{"formula": "IrNiCu2Al4", "sg": "Pmmm", "xc": "r2SCAN meta-GGA", "mean density of states in a window of roughly ±0.2 eV centred on EF [states/eV per atom]": 0.323}